Simulation summary

Calculations on ScSrBa₂ (P4mm) with PBEsol yield a product of resistivity and electron mean free path, averaged over directions of 27.48 10⁻¹⁶ Ω m², a resistivity–mean free path product in the basal plane of 27.23 10⁻¹⁶ Ω m², a Voigt-Reuss-Hill Poisson ratio ν_VRH of 0.227, a polycrystalline longitudinal elastic wave velocity vl of 2.629 km/s, a transverse acoustic velocity vT in polycrystalline form of 1.563 km/s and a Debye characteristic temperature from elastic data of 144.9 K.
With M08-SO, we obtain for GaBAs2 (R3m) a theoretical Eg of 2.8 eV.
Calculations on Zn₂CdSe₃ (P3m1) (1.5 GPa) with WC yield a theoretical Eg of 0.7 eV.
Calculations on BaSrS2O6 (R-3) with PBEsol (remark: doubtful: two programs disagree under PBEsol) yield a theoretical Eg of 4.4 eV.